Calculated properties

Formula	Symmetry	System	Functional	Result	expt.
TaW2Ge2Si4	Cm	-	MACE-MPA-0 (machine-learned potential)	Hill-averaged shear modulus GH 155.9 GPa; modulus of elasticity (Hill average) 380.6 GPa; Poisson's ratio (Voigt–Reuss–Hill average) 0.221; vL (polycrystal) 6.472 km/s; shear sound speed (polycrystalline) 3.874 km/s; Debye temperature from elastic constants 525.5 K	-
Al2PAs(11-20)	#156	11.9 Å thin film	HSE06 hybrid DFT	electron affinity χ 3.63 eV	-
Sn3CGe2	#156	-	r2SCAN meta-GGA	ΔEf 0.48 eV per atom	-
MgCO3	#62	-	DFT (PBE)	ΔEf -2.04 eV per atom	MgCO3 (magnesite, R-3c): formation enthalpy -1095.8 kJ/mol (298.15 K)